Computed values

Si(110) with adsorbed H covering the rest of the surface, band of the Si-H stretch of SiH bonded to Ge and two Si (one mode per cell) at the reacting site before the step Cl* + H* → HCl(g) (at two bonded surface atoms (Ge-Cl and Ge-H)), computational cell 1.3 nm² in area by rev-vdW-DF2 (remark: not checked against measurements) => integrated IR absorption intensity per cell, polarised along the surface normal 5.6 km/mol
α-cristobalite SiO2(101) surface with 4.9 NH2/nm², band of the rock of NH2 bonded to Si (mixed with the motion of the slab's own bonds; Si-N stretch of NH2 bonded to Si; 9 modes per cell), computational cell 1.6 nm² in area by rev-vdW-DF2 (remark: not checked against measurements; one of several forms of this termination) => integrated IR absorption intensity per cell, polarised along the surface normal 390 km/mol